Computed values

r2SCAN predicts that a Ga atom (bonded to 5 O; 2.34 Å from the defect) at interstitial H (charge +1; as a hydroxyl; nearest metals Ga at 2.3 Å, In at 2.6 Å, Ga at 2.6 Å, Zn at 2.7 Å and Ga at 2.9 Å) in a-InGaZnO4 (remark: such values missed their lab check; a learned potential made the glass) has a ⁷¹Ga quadrupolar coupling constant C_Q of -11.5 MHz and a quadrupolar asymmetry parameter η_Q of 0.51.